Simulation summary

LaPdZnGe2 (No. 119), +2% biaxial strain in the (110) plane, other dimensions held by PBEsol → lowest optical phonon at the zone centre (negative if imaginary) 31.55 cm⁻¹
ordered Sn0.25Ge1.75C (No. 156), -0.5% uniaxial strain along [11-20] by AM05 → density of states within about 0.4 eV of the Fermi level 0.144 states/eV per atom
ordered LiNaSe0.5Te0.5 (No. 99) by r²SCAN → energy of formation -1.06 eV/atom
HfTaNi4Si4 (No. 65), at 20 GPa by r²SCAN+rVV10 → density of states within about 0.2 eV of the Fermi level 0.496 states/eV per atom
Ba3Ti2O7 (No. 42), -1.5% uniaxial strain along [010] by r²SCAN → volume 14.4 Å³/atom
calcium wolframate (No. 13) by DSH → calculated smallest direct gap 6.569 eV
AgCaYF6 (P3) by HSE06 → calculated band gap 5.53 eV
MnPd3 (No. 166) by LDA → net moment 1.08 μB/atom